Computed values

crystal & symmetry & case & functional & remark & result \\
\hline
ordered Ge1.5Si5.5C & P1 & phosphorus dopant on a carbon site (next to 4 Si), 1 out of 4 & r²SCAN & - & density of states within about 0.4 eV of the Fermi energy 0.122 states/eV per atom \\
Sc3Pd12Sb & P4/mmm & neutral scandium-on-palladium antisite (site 4 of 5), 32-site supercell & r2SCAN+D3(BJ)-ATM & - & density of states within about 0.4 eV of the Fermi energy 0.310 states/eV per atom \\
Zn2In2O5 & R3m & - & PBEsol & - & Debye temperature ΘD from the average sound velocity 383.0 K \\
Ir2InGa & P4/mmm & (110) surface, 12.6 Å film & OFR2 & doubtful: it includes the strain energy of another functional's geometry & surface energy 1.66 J/m^2 \\
ZrTiPt2Si2 & Pmc2_1 & - & r²SCAN & - & lattice constant a 3.853 Å; b 7.454 Å; length of lattice vector c 6.510 Å; crystal density 10.40 g/cm3; average nearest-neighbor distance 2.512 Å; shortest interatomic distance d_min 2.380 Å \\
Ti3Cr2C2N3 & R-3m & - & PBEsol & - & density of states within about 0.4 eV of the Fermi energy 0.571 states/eV per atom; spin polarization ratio near the Fermi energy 33.60 %; largest atomic spin magnetic moment 1.502 μB \\
Mn2CuAs2O8 & P-1 & (001) surface plane, 12.3 Å thick film & r²SCAN & - & magnetization M 0.85 Bohr magnetons per atom \\
CsIrS2 & P63/mmc & (11-20) surface, 7.5 Å film & PBEsol & - & electron affinity χ 2.56 eV \\